DFT results

| Crystal | System | Functional | Remark | Result |
|---|---|---|---|---|
| gaseous RuO3F2 | name: difluorotrioxoruthenium | ωB97X-D3(BJ) | - | shortest distance from the central ruthenium atom to a ligand oxygen atom 1.631 Å; longest Ru(center)–O(ligand) distance 1.685 Å; distance from central Ru to ligand F 1.887 Å; F–Ru–F angle 171 °; smallest F–Ru–O bond angle 88 °; largest F–Ru–O bond angle 94 ° |
| gaseous Ru(OH)4 | name: tetrahydroxoruthenium | ωB97X-D3(BJ) | - | shortest distance from the central ruthenium atom to a ligand oxygen atom 1.818 Å; longest Ru(center)–O(ligand) distance 1.942 Å; minimum O-Ru-O angle 89 °; largest angle subtended at Ru by two O atoms 120 ° |
| gaseous RuO(OH)2 | name: dihydroxooxoruthenium | ωB97X-D3(BJ) | a ground state's spin is unsure | shortest distance from the central ruthenium atom to a ligand oxygen atom 1.653 Å; longest Ru(center)–O(ligand) distance 1.861 Å; minimum O-Ru-O angle 119 °; largest angle subtended at Ru by two O atoms 120 ° |
| gaseous RuO2F⁺ | triplet, cation of: fluorodioxoruthenium | ωB97X-D3(BJ) | a ground state's spin is unsure | shortest distance from the central ruthenium atom to a ligand oxygen atom 1.612 Å; longest Ru(center)–O(ligand) distance 1.643 Å; Ru–F distance 1.791 Å; smallest F–Ru–O bond angle 115 °; largest F–Ru–O bond angle 126 °; O–Ru–O angle 120 ° |
| gaseous Ru(O2CH)⁻ | quintet, anion of: (formato)ruthenium | ωB97X-D3(BJ) | - | shortest distance from the central ruthenium atom to a ligand oxygen atom 2.452 Å; longest Ru(center)–O(ligand) distance 2.462 Å; O–Ru–O angle 54 ° |